Q: What does r2SCAN on HSE06 geometries give for a Vac_O-N_O pair in m-ZrO2 (charge 0, spin 1/2, on the O site with 4 Zr at a mean 2.21 Å and the O site with 3 Zr at a mean 2.09 Å, about C1 symmetry, nucleus: Zr with 5 O at 2.09 to 2.18 Å and 1 N at 2.12 Å, 4.14 Å from the atom with the most spin) (remark: hardly checked against measurements for such a metal; much of the isotropic part may be the PAW potential's error; the isotropic part is numerically unsure by about 3 MHz; the orbital term is left out, and may be large; the isotropic part lacks core polarization; in a test radical the isotropic part was over 25% off the all-electron value)?
A: The ⁹¹Zr isotropic hyperfine coupling constant is -32.7 MHz.

Task: estimate the DD-PBE0 on HSE06 geometries result for Fe_Hf in ordered Hf0.5Zr0.5O2 [Pc, #7] (polar orthorhombic phase, Hf and Zr in alternate (001) planes, charge -1, spin 5/2, about C1 symmetry, nucleus: Zr with 7 O at 2.02 to 2.29 Å, 3.59 Å from the atom with the most spin) (remark: hardly checked against measurements for such a metal; the isotropic part is numerically unsure by about 3 MHz; the isotropic part lacks core polarization).
Answer: ⁹¹Zr isotropic hyperfine coupling constant -1.47 MHz